First-principles data

Compound  Case  Functional  Remark  Total electron-impact ionization cross section at 8 eV [Å²]  Total electron-impact ionization cross section at 10 eV [Å²]  Total electron-impact ionization cross section at 12 eV [Å²]  Total electron-impact ionization cross section at 15 eV [Å²]  Total electron-impact ionization cross section at 20 eV [Å²]  Total electron-impact ionization cross section at 30 eV [Å²]
gaseous AlCl(NMe3)  name: chloro(trimethylamine)aluminium  binary-encounter-Bethe (BEB) theory on G0W0 levels//ωB97X-D3(BJ)  not checked against measurements  0.233  1.08  2.17  4.35  8.51  14.2
gaseous Ni(CO)3(NH3)  name: amminetricarbonylnickel  binary-encounter-Bethe (BEB) theory on G0W0 levels//ωB97X-D3(BJ)  not checked against measurements  0.0974  0.670  1.26  2.16  4.95  9.84
gaseous Rh(dmae)  name: (2-dimethylaminoethoxo)rhodium  binary-encounter-Bethe (BEB) theory on G0W0 levels//ωB97X-D3(BJ)  not checked against measurements; a ground state's spin is unsure; spin-contaminated  0.729  2.23  3.95  6.72  11.8  18.8
gaseous InMe(NHMe)  name: methyl(methylamido)indium  binary-encounter-Bethe (BEB) theory on G0W0 levels//ωB97X-D3(BJ)  not checked against measurements  0.0941  0.734  1.57  3.08  6.07  10.2